Computed values

Al<sub>2</sub>PN (space group P4/mmm) was studied in PET-OMat-S (machine-learned potential) (remark: doubtful: the cell and its end members may not have kept one structure), where its formation energy referenced to the Fm-3m phases of AlN and AlP equals 585.7 meV/atom.

Within PBEsol, AgSr<sub>2</sub>As (space group Fm-3m) is found to have a wavenumber of the lowest-lying optical phonon at the Brillouin zone centre (negative if imaginary) of 73.42 cm-1.

CaClI (space group C2/m) (ε_[001] = +3%, uniaxial) was studied in evGW0@r2SCAN (remark: doubtful: the step to a band edge, which was taken from another method's bands, may not hold here), where its computed band gap equals 6.74 eV.

Within PBEsol, BeCd3S2Se2 (space group R3m) (+1% biaxial strain in the (10-10) plane) is found to have a strain energy E<sub>s</sub> of 1.356 meV/atom and a direction-averaged in-plane stress σ<sub>ip</sub> (positive for tension) of 0.925 GPa.